DFT results

We ran HSE06 on KNaUCl6 (space group Cm) (remark: doubtful: it includes the strain energy of another functional's geometry) and found that its energy of formation is -2.10 eV per atom. In the lab, KNaUCl6 (phase not stated) shows a formation enthalpy of -452 kcal/mol (298 K).

When orthorhombic Ag7Ga (space group #69) is calculated with r2SCAN+SOC, the energy of formation is 0.00 eV per atom.

When hexagonal MoS4Se2W2 (space group #187) is calculated with PBEsol+DMFT, the largest lasting moment of a d shell in the paramagnet is 0.000 μB and the largest instantaneous moment of a d shell is 1.746 μB.

When tetragonal Cu2RuV (space group #123) is calculated with PET-OMat-S (machine-learned potential), the bulk modulus is 198 GPa.

We ran r2SCAN on hexagonal AcCsTe2 (space group #194) and found that its mean electron mass is 0.51 electron masses.

We ran B3LYP on monoclinic AcLaSeTe3Tl2 (space group #8) (Cm ordered phase, 50% dissimilar pairs) and found that its computed band gap is 2.31 eV.

We ran HSE06 on monoclinic Cs4HfO4 (space group #12) and found that its computed band gap is 1.97 eV.

We ran PBEsol on Sr2WTiO6 (space group C2/m) (-0.8% uniaxial strain along [100]) and found that its lattice constant a is 9.646 Å, its lattice constant b is 5.569 Å, its lattice constant c is 5.548 Å, its density is 6.904 g/cm³, its mean distance to the nearest neighbour is 2.113 Å and its shortest distance from O to its first shell of neighbours is 1.954 Å.